DFT-PBEsol predicts that TiNbSi4 (F222) has a density of states within about 0.4 eV of the Fermi level of 0.286 states/eV per atom.
DFT-r2SCAN gives tetragonal MgLa₂Y (I4̄m2) a density of states within about 0.4 eV of the Fermi level of 1.431 states/eV per atom.
SCAN+rVV10 gives orthorhombic Ba₂Ga₃Si (Fmmm) a density of states within about 0.4 eV of the Fermi level of 0.448 states/eV per atom.
DFT (LDA) gives an In-for-vanadium substitution in L12 VRh₃ (1 out of 8) a density of states within about 0.4 eV of the Fermi level of 0.795 states/eV per atom.
DFT-HSE06 predicts that tetragonal TaSn₂ (I4/mcm) has a density of states within about 0.4 eV of the Fermi level of 0.432 states/eV per atom.
BEEF-vdW predicts that a Cr-for-W substitution (site 1 of 2) in trigonal W₂TiMoTe₈ (P3m1) (1 out of 6) has a density of states within about 0.4 eV of the Fermi level of 0.293 states/eV per atom, a spin polarisation near the Fermi level of -6.27 %, a net spin moment of the cell of 0.107 μB and a largest spin moment on one atom of 1.310 μB.
OFR2 gives rhombohedral ZrTiV₂N₄ (R3̄m) a density of states within about 0.4 eV of the Fermi level of 0.653 states/eV per atom.
DFT (LDA) gives hexagonal Sc₂ZrAl₆ (P6/mmm) a density of states within about 0.4 eV of the Fermi level of 0.383 states/eV per atom.